Computed values

formula	symmetry	functional	bulk modulus [GPa]
rhombohedral Mg₅O₄(OH)₂	R3̄m	r2SCAN+rVV10	111
monoclinic Sc₂NbCrC₃	C2/m	r2SCAN	147
monoclinic Sc₃Zr₄N₈	C2/m	r2SCAN	212
Na2CuAl2	R-3m	r2SCAN	20